First-principles data

a single Ru adatom on Mo(110) by RPBE (remark: the same calculation in r2SCAN+rVV10 missed its lab check on metal adatoms) -> adatom binding energy relative to the free atom (negative = bound) -5.771 eV
Si(111), with one H on each top Si atom, after replacing 2.6 H per nm² by I, 1.15 nm² cell by r2SCAN+rVV10 -> pre-modification mean Bader charge of surface Si that becomes bonded to 1 added I 0.67 e, post-modification mean Bader charge of surface Si bound to 1 added I 0.31 e, avg. Si-Si back bond length, surface before modification, intact bonds, surface Si with 1 added I 2.346 angstrom, average length of the unbroken Si–Si back bonds after surface modification, for surface Si atoms with 1 added I attached 2.345 angstrom
amorphous InGaZnO4 of low density (5.24 g/cm³), Zn atom (with a share of the trapped electrons; neighbours O at 1.93 and 1.96 Å; nearest metal In at 2.60 Å; 1.67 Å from the defect) at an O vacancy (charge 0; the missing O was bonded to 1 In, 1 Ga and 1 Zn; nearest metals Zn at 1.7 Å, In at 1.7 Å, Ga at 2.8 Å, In at 3.1 Å and Ga at 3.3 Å) by r2SCAN ΔSCF (remark: not checked against measurements; a learned potential made the glass) -> Zn 2p binding energy relative to the average for zinc in the defect-free film 0.20 eV
ZrO2:Gd,Ta (12.5 and 12.5 cat%, respectively) in the monoclinic P21/c phase, σ = 0, single SQS configuration, Zr24Gd4Ta4O64 by hybrid DFT (HSE06) (remark: not checked against measurements) -> orientationally averaged ε∞ 4.51
α-quartz SiO2(0001) with 9.7 geminal silanols per nm², then modified (OH replaced by F: 6.3 per nm²), recoil ejection of SiF2 from the surface, COM kick to SiF2 along the outward normal, E_recoil = 17.77 eV, 2 Si-O bonds to slab, group's Si at depth 1.28 Å from topmost atom, A_cell = 1.44 nm², T = 0 K, one run by r2SCAN molecular dynamics (remark: may be off, as the trajectory didn't conserve energy well) -> change in potential energy ΔU at t = 278.23 fs 11.26 eV, change in potential energy ΔU at t = 344.23 fs 12.55 eV
V_O near the a-HfO2/a-In3GaZn2O8 interface, 4-coordinated site (all In) in amorphous In3GaZn2O8, 3.9 Å away from interface 2 by HISS (remark: one site in one model; one charge is only metastable; the glass itself may hold the carrier; the defect moves or rebonds away from this site; not converged with the cell's size; a lower structure may be missing; the same calculation in HSE06 missed its lab check) -> E(+2/0) − EV, with EV of amorphous In3GaZn2O8 3.60 eV
ZnO (P63mc) at a doping level of 1.2×10²¹ cm⁻³ (2.78% substitution of Zn by La), periodic neutral impurities, r2SCAN lattice of the undoped host, spin-orbit coupling neglected by LAK on r2SCAN geometries (remark: the same calculation in HSE06 missed its lab check) -> rigid-band optical mass m*_opt along c of the undoped crystal at matched electron density 0.458 m_0, conductivity effective mass perpendicular to c (pristine host, rigid-band model, same electron density) 0.475 m_0
isolated slab of 3 cation layers cleaved from bulk rutile GeO2 (P42/mnm) along the (001) plane, adsorbates: none, symmetry: constrained by r2SCAN+rVV10 (remark: not checked against measurements; keeps its phase only while its symmetry is held) -> effective CN in cation plane 1, numbered from the surface inward and averaged over both faces 3.9, effective CN in cation plane 2, numbered from the surface inward and averaged over both faces 5.0
anatase TiO2 with 1 Al for Ti and 1 Cl for O in 16 formula units, lowest arrangement found, stress-free, space group P1, the ideal anatase cell's axes a ≤ b, single domain at 0 K and fixed strain by r2SCAN+rVV10 with PBEsol's Born charges and ε∞ (remark: this method missed its lab check; the cell is polar, so this may be a frozen ferroelectric's response) -> smallest principal component of the static permittivity tensor 26.6, middle eigenvalue of ε_static 48.6, maximum principal static relative permittivity 94.2
gaseous HfEt(NMe2)2, name: bis(dimethylamido)(ethyl)hafnium by PBE0-D3(BJ)//ωB97X-D3(BJ) (remark: not checked against measurements) -> vertical IE 5.73 eV, adiabatic ionisation potential (AIP) for forming the rearranged cation 5.29 eV, EA (vertical) 0.10 eV
amorphous Al2O3 surface with an OH density of 7.2 nm⁻², reaction OH* + MeSH → SMe* + H2O (MeSH = methanethiol), 10 Pa gas pressure, 1.11 nm² cell by transition-state theory on rev-vdW-DF2//r2SCAN+rVV10 (remark: this method missed its lab check on sticking probabilities; no saddle was found; one patch of a glass that a learned potential made; the slab has a lower form) -> log10 γ (γ = reaction probability per collision) at 250 °C -9.8
c-[C(C(CH2)(CH3))CHCHC(CH3)CHCH]* + O* → c-[C(C(CH)(CH3))CHCHC(CH3)CHCH]* + OH* on Ru(0001) by optB88-vdW//rev-vdW-DF2 (remark: the same calculation in rev-vdW-DF2 missed its lab check) -> activation energy Ea (reference: reactants adsorbed separately) 1.63 eV
exit-channel complex of the gas-phase WF6 + AlH(CH3)2 → WHF5 + Al(CH3)2F ligand exchange, in the singlet electronic state by r2SCAN-D4//ωB97X-D3(BJ) (remark: not checked against measurements) -> ΔH_298 with respect to the isolated reactants -140.9 kJ/mol
SiHBr_ads on tungsten (110) by r2SCAN+rVV10//rev-vdW-DF2 (remark: the same calculation in rev-vdW-DF2 missed its lab check) -> reaction energy to form it from the gases SiH4, HBr and H2 -3.19 eV
transition state in the aqueous cleavage of the Ge-H bond of Ge(SiH3)2(OH)-H (a cluster model of SiGe) by HF2⁻, 3 further explicit waters, etchant at 1 mol/L, direct path with no adduct; at this point: Ge-F forms, Ge-H breaks and H transfer by ωB97M-V/SMD//B3LYP-D4 -> Wiberg bond order (WBO) of the germanium–hydrogen bond to the leaving group 0.40, net atomic charge of the germanium centre from intrinsic atomic orbitals 0.73 e, partial charge on the leaving hydrogen from intrinsic atomic orbital analysis -0.30 e, Wiberg bond index (WBI) for the incipient Ge–F bond 0.37
RuAl in No. 221, under [100] uniaxial compressive stress by DFT (r2SCAN) (remark: the structure may change to another form before the highest stress; past the first instability in r2SCAN) -> (V − V0)/V0 at 30% strain in compression -0.1 %